DFT results

We ran TASK on a Si vacancy near the interface of nitrided SiO2 on the polar faces of 4H-SiC (3.2 Å into the 4H-SiC from interface 1, the Si face, (0001), of 4H-SiC against nitrided SiO2, at a site bonded to 4 C) (remark: one site in one model; the same calculation in HSE06 missed its lab check) and found that its transition level above valence band of 4H-SiC (-2/-3) is 2.40 eV and its transition level above valence band of 4H-SiC (-3/-4) is 2.92 eV.